gaseous RuMe2 (name: dimethylruthenium) was studied in binary-encounter-Bethe (BEB) theory on Hartree-Fock orbitals with an ωB97M-V threshold (remark: not checked against measurements), where its electron-impact ionization rate coefficient (Maxwellian electrons, kT = 2 eV) equals 8.1e-16 m³/s, its electron-impact ionization rate coefficient (Maxwellian electrons, kT = 3 eV) equals 4.7e-15 m³/s and its electron-impact ionization rate coefficient (Maxwellian electrons, kT = 5 eV) equals 2.4e-14 m³/s.